Computed values

Q: What does HSE06 hybrid DFT give for tetragonal ordered Rb$_{0.5}$K$_{0.5}$N$_3$ (space group P4/nbm, #125)?
A: The calculated energy band gap is 5.44 eV.

Q: What does r²SCAN, averaged at 300 K give for K$_2$InAlS$_4$ (space group I$\bar{4}$)?
A: The average effective mass of holes is 1.63 m0.

Q: What does DD-RSH-CAM with spin-orbit coupling give for Sr3SiO (space group R-3c)?
A: The calculated excess of the smallest direct bandgap over the fundamental bandgap at the DD-RSH-CAM level is 0.00 eV.

Task: estimate the r²SCAN+rVV10 result for Nb2PdAl3 (space group P63/mmc).
Answer: flat-surface solar absorptance 42 %, Q$_{LSP}$ (−ε′/ε″) at 633 nm 0.00, reflectance R at λ = 633 nm 54 %, visible light transmittance of a film 10 nm thick 21 %, difference in reflectivity between polarization directions at a wavelength of 633 nm 4 points and imaginary part of the interband dielectric function averaged over 800–2500 nm 44.6

Q: What does r2SCAN meta-GGA give for Cs$_2$PbF$_4$ (space group I4/mmm)?
A: The E$_f$ is -2.74 eV per atom.

Q: What does r2SCAN meta-GGA give for calcium chlorite (space group P$\bar{1}$)?
A: The high-frequency dielectric constant ε$_∞$ is 3.21.

Q: What does r²SCAN+rVV10 give for MgAl2Te4 (space group Fd-3m)?
A: The theoretical density is 4.87 g/cm3, the formation energy with respect to competing phases is 79 meV atom⁻¹ and the cohesive energy (E$_{coh}$) is 3.37 eV per atom.

Q: What does r²SCAN+rVV10 give for chromium selenide bromide (space group Pmmn)?
A: The volume is 23.6 A^3/atom.

Q: What does r²SCAN+rVV10 give for cubic BaCl2 (space group Fm-3m)?
A: The E$_f$ is -3.01 eV per atom.
Measurements on BaCl2 (Pnma) find a formation enthalpy of -855 kJ/mol (298 K).

Task: estimate the r²SCAN+rVV10 result for Sn(NH$_3$)$_2$Br$_2$ (space group C2).
Answer: calculated energy band gap 2.78 eV

Task: estimate the r²SCAN with independent particles and HSE06's gap, where absorption reaches 1 per μm result for SiBCP (space group R3m) (remark: by direct transitions alone, 1.46 eV above the indirect gap).
Answer: optical absorption edge taken at α = 1 μm⁻¹ 3.07 eV

Q: What does r²SCAN+U give for Sr₂CoMoO₆ (space group No. 2)?
A: The net magnetic moment μ is 0.00 μ_B/atom.